Ba8Au3Si43 [R32] / r2SCAN meta-GGA / states at the Fermi level: 0.37 per eV per atom
LaMg9Al2 [I41/amd] / r2SCAN meta-GGA / states at the Fermi level: 0.52 per eV per atom
Ti2CrIr [P4/mmm, No. 123] / r2SCAN meta-GGA / states at the Fermi level: 0.49 per eV per atom
Gd4SiCl6 [Pbam, No. 55] / r²SCAN+rVV10 / states at the Fermi level: 0.24 per eV per atom
Zr3Ag2Zn [P4/mmm, No. 123] / r2SCAN meta-GGA / states at the Fermi level: 0.68 per eV per atom
Cu6ZnO8 [Fm-3m] / r2SCAN meta-GGA / states at the Fermi level: 0.20 per eV per atom
Tl3Pu2Br8 [C2/m, No. 12] / r²SCAN+U / states at the Fermi level: 0.41 per eV per atom
V2WAl [Ama2, No. 40] / r2SCAN meta-GGA / states at the Fermi level: 0.91 per eV per atom